Simulation summary

[r2SCAN] 211 MAX phase V2AlC, substitutional copper on the aluminum site (Cu_Al), doped with 12.5% copper: N(E) within ~0.4 eV of EF = 0.561 states/eV per atom
[vdW-DF-C09] ZnVO3 in P-1 (remark: doubtful: the gap is so narrow that the bands may be inverted): electron effective mass = 5.00 m0